When cassiterite (SnO<sub>2</sub>) (+2% biaxial strain in (001), no Poisson relaxation) is calculated with DFT (PBE), the harmonic mean of the directional hole effective masses is 1.531 m_0 and the avg. in-plane stress (+ = tension) is 6.121 GPa.
When LiTlF<sub>4</sub> (R-3m) is calculated with SevenNet-0 (machine-learned potential), the lowest zone-center optical phonon frequency (negative if imaginary) is -163.2 cm-1.
Experimentally, unstrained WO3 (P21/c) has an electron mass of 0.9 m_e (298 K, approximate value). We ran DFT (PBE) on WO<sub>3</sub> (Pbca) (uniaxially strained by -1% along [001]) (remark: doubtful) and found that its average electron effective mass is 0.50 m_0.
When ordered Zr<sub>0.5</sub>Hf<sub>0.5</sub>O<sub>2</sub> (P2<sub>1</sub>) (keeping the ZrTiO<sub>4</sub> lattice) is calculated with r2SCAN meta-GGA, the average electron effective mass is 1.58 m_0.